Computed values

We ran r2SCAN+rVV10 on rescaled rev-vdW-DF2 geometries on Zn in place of one Si atom 2.7 Å below the Si-terminated hexagonal MoSi2(10-11) surface (remark: the same calculation in rev-vdW-DF2 missed its lab check on pure metals) and found that its substitution energy of Zn for Si relative to bulk Zn and bulk Si is 0.86 eV and its E_seg (vs. equivalent site 4.5 Å deep, negative when this site is preferred) is -0.04 eV.
When silver incorporated substitutionally at one site in the highest atomic plane of the stepped iridium (211) surface is calculated with rev-vdW-DF2 (remark: this method missed its lab check on pure metals), the substitution energy of Ag for Ir relative to bulk Ag and bulk Ir is -0.46 eV and the E_seg (vs. equivalent site 4.6 Å deep, negative when this site is preferred) is -2.01 eV.
When C in place of one Co atom 4.0 Å below the ferromagnetic Co(0001) surface (C relaxes off the site) is calculated with rev-vdW-DF2 (remark: this method missed its lab check on pure metals), the E_f(C_Co) referenced to CH4(g) − 2 H2(g) and to FM bulk Co is 3.47 eV.
When O substituting for one Al atom in the top layer of Al/Ru-terminated RuAl(110) (O displaced from the lattice site after relaxation) is calculated with rev-vdW-DF2 (remark: this method missed its lab check on pure metals; metastable, as the impurity lies lower away from the site), the O-for-Al substitutional energy with μ(O) = E(H2O, gas) − E(H2, gas) and μ(Al) = E(solid Al) per atom is 2.47 eV and the E_seg (vs. equivalent site 4.2 Å deep, negative when this site is preferred) is -2.08 eV.